DFT results

| crystal | space group | method | D_calc [g/cm^3] | decomposition energy (negative if stable) [meV/atom] | cohesive energy E_c [eV per atom] |
|---|---|---|---|---|---|
| PbSn₂O₆ | P2₁/c, #14 | r²SCAN | 7.96 | 20 | 4.48 |